DFT results

PBEsol run on Al6 Cu1 (C2/m) finished: calculated band gap = 0.00 eV
HSE06 run on LaScZn2 (P4/mmm), (110) surface, 9.7 Å film finished: calculated band gap = 0.00 eV
HSE06 run on Al1 Ca2 Si1(010) (Amm2), 11.1 Å film finished: calculated band gap = 0.00 eV
PBEsol+DMFT run on ScFe6Ge4 (R-3m), (0001) surface, 13.1 Å film (remark: not the ground state) finished: calculated band gap = 0.00 eV
HSEsol run on Bi2 Cs1 F7, thin (100)-oriented layer, about 7 Å thick (on the ordered crystal's own axes), with Br for the outermost F finished: calculated band gap = 4.36 eV
HSE06 run on Cu1 Se3 Sr1 Y1(010) (P21/m), 8.1 Å film finished: calculated band gap = 2.65 eV
PBEsol run on K2PbSnAs2 (P3m1), (11-20) surface, 4.2 Å film finished: calculated band gap = 0.87 eV
optB88-vdW run on Cu3 Pt4 Sn1 (I4/mmm) finished: calculated band gap = 0.00 eV
HISS+SOC run on In2 Rh2 Sn1(100) (P4/mbm), 7.1 Å film finished: calculated band gap = 0.00 eV
HSE06 run on C5 Mo1 Ti3 V1 (Cm) finished: calculated band gap = 0.00 eV
PBEsol run on ordered Ta0.5Nb1.5Au (Imma) finished: calculated band gap = 0.00 eV
HSE06 run on Cu2 Hf1(10-11) (P6/mmm), 15.6 Å film finished: calculated band gap = 0.00 eV
TASK run on Au1 Cs1 Se3 (C2/c) finished: calculated band gap = 2.22 eV
WC run on Hf6 Pd1 Sb1 (Pm-3) finished: calculated band gap = 0.00 eV
HSE06 run on ordered CuInSe1.25S0.75 (Imm2) finished: calculated band gap = 0.89 eV
HSE06 run on ordered Ga0.75Al0.25P0.5Sb0.5(11-20) (P3m1), 8.2 Å film finished: calculated band gap = 1.77 eV
HSEsol run on Ca1 Hg2 (P6/mmm) finished: calculated band gap = 0.00 eV
r2SCAN+D3(BJ) run on Cu1 Sr2(100) (I4/mmm), 9.5 Å film finished: calculated band gap = 0.00 eV
r²SCAN run on Al2SSe2 (Imm2) finished: calculated band gap = 2.75 eV
LDA run on MgPbBr4 (P2/m) finished: calculated band gap = 2.71 eV
HSE06 run on KTlCl4 (I41/a), (001) surface, 11.3 Å film finished: calculated band gap = 4.06 eV
HISS run on As1 Ba2 Bi1 Cd1(110) (Cmc21), 4.6 Å film finished: calculated band gap = 1.33 eV
r²SCAN run on Cr1 Mn1 O8 Ti2 (Cm) finished: calculated band gap = 0.00 eV
GW (G0W0@HSE06) run on ordered Zn0.8Hg0.2Se0.2Te0.8 (P1) finished: calculated band gap = 1.97 eV
HISS run on vanadium oxydibromide (Immm), atomically thin sheet, 3 layers finished: calculated band gap = 1.55 eV
BLYP run on C1 Fe1 La1 N1(100) (P4/nmm), 9.0 Å film finished: calculated band gap = 0.00 eV
HISS run on In3SbTe2 (P-3m1) finished: calculated band gap = 0.00 eV
HSE06 run on Al3 Cu3 Ni1(11-20) (R3m), 5.4 Å film finished: calculated band gap = 0.00 eV
LDA run on Ni2 Te1 Y2 (P-6m2) finished: calculated band gap = 0.00 eV
vdW-DF2 run on Mn2 Si1 W1(110) (Fm-3m), 10.1 Å film finished: calculated band gap = 0.00 eV
HSE06 run on Hf6GeAs2 (P-62m), (10-10) surface, 12.4 Å film finished: calculated band gap = 0.00 eV
HSE06 run on Al2 Ru3 Ti1, thin (010)-oriented layer, about 13 Å thick ({110} on the underlying cubic axes), with Ga for the outermost Al finished: calculated band gap = 0.00 eV